Simulation summary

Formula  Symmetry  Case  Theory  Remark  Effective mass of electrons [m_0]
KYbBr3  Pm-3m  +1.5% biaxial strain in the (111) plane, other dimensions held  GGA-PBEsol  -  0.36
Sn2Zr2S7Se  P3m1, #156  -  r2SCAN+rVV10  -  0.68
GaAl3BN5  R3m  -  TASK  -  0.39
Rb2Na2Ag2SbP  Pm, #6  -  rev-vdW-DF2+U  -  0.25
Cs2InBiBr6  Fm-3m, #225  +1% biaxial strain in the (001) plane  HSE  -  0.20
Cu2ZnZrSe4  I-42m, #121  -  r²SCAN  -  0.63
Li2Ge2Te3  C2/m  -  GGA-PBEsol  -  0.41
Au2WS4  I-42m, #121  -  r2SCAN-L  -  0.48
TiSTe  I212121, #24  -  r²SCAN  -  1.17
Mo3S4Se2  Cm, #8  +3% biaxial strain in the (001) plane  r2SCAN+D3(BJ)  doubtful  0.66
Li2Bi2O2SSe  P4mm, #99  -  r2SCAN+D3(BJ)  -  0.28
WMoS3Te  -  two-dimensional structure, +3.2% biaxial strain in its plane  r²SCAN  -  0.35
C2H4S2  Pna21, #33  +0.75% shear strain between [010] and [100]  DFT-LDA  doubtful: the cell may not be fully relaxed  2.31
CB4Cl6O  R3m  +4.5% shear strain between [0001] and [11-20]  rev-vdW-DF2  doubtful: the result may have an error that comes from the set-up or the analysis  3.00
Ag4SiGeS6  Cm, #8  at 4 GPa  TPSS  -  0.25
HgO (mercuric oxide)  P3221, #154  +2% uniaxial strain along [11-20]  HSE06+D3  doubtful: two programs disagree under rev-vdW-DF2  1.20
Ba3SSe2  Immm  +4.5% shear strain between [001] and [100]  vdW-DF-C09  doubtful  0.39
vacancy-ordered double perovskite Cs2PtCl6  Fm-3m  -0.8% uniaxial strain along [110]  HSE  doubtful  0.79
Si4H8N2S2  C2/c  -1% biaxial strain in the (100) plane  rVV10  -  1.18
beta-KrF2  P42/mnm  -  HSE06+D3  doubtful  1.35
C4H5N2O3P  P21/c, #14  at 2 GPa  AK13  -  3.96
Pb2ScBiO6  R-3, #148  +0.75% uniaxial strain along [0001]  optPBE-vdW  -  0.55
WAlO4  C2/m, #12  +2.4% biaxial strain in the (001) plane  GLLB-SC  doubtful  5.33
KH2PO3Se  Cm, #8  -  r²SCAN  -  0.44